compound; symmetry; case; experiment; method; result
V3Tc2F15; Cm; -; -; r2SCAN+U; ΔH_f -2.79 eV per atom
HfMoO4(TeO3); R3, No. 146; -; -; r2SCAN+D4; net magnetic moment μ 0.00 Bohr magnetons per atom
L21 ScPd2Ga; -; -; -; PBE; incompressibility 127 GPa
NaMnSe2; C2/m, No. 12; -; -; r2SCAN; theoretical smallest direct gap 0.41 eV
CuRhNb2O8; Imm2, No. 44; -; -; r2SCAN+rVV10; net magnetic moment μ 0.17 Bohr magnetons per atom
La3ThPSe5; P21/m, No. 11; -; -; r2SCAN+rVV10; atomic volume 27.3 Å³ per atom
cinnabar mercury telluride; P3121, No. 152; -; HgTe (phase not stated): band gap 0.0 eV (zero-gap material); HSE06; bandgap calculated with the HSE06 hybrid functional 0.87 eV
Rb2WSe4 (rubidium tetraselenotungstate); Pnma, No. 62; -; -; HSEsol; net magnetic moment μ 0.00 Bohr magnetons per atom
Zr4Ru5Rh2As6; I-4m2, No. 119; -; -; PBE; ΔH_f -0.71 eV per atom
Na2Mn3Cl8; R-3m, No. 166; compare: mixture; -; LDA against the same mixture; formation energy with respect to competing phases (LDA) 7 meV per atom
Sr3FeN3; P63/m, No. 176; -; -; r2SCAN; "ρ 4.52 g/cm³; E_hull (compound itself excluded from the hull) -37 meV per atom; cohesive energy (E_coh) 4.29 eV per atom; D(E_F) 0.03 per eV per atom"
La2(CO3)3; Amm2, No. 38; -; -; PBE; net magnetic moment μ 0.00 Bohr magnetons per atom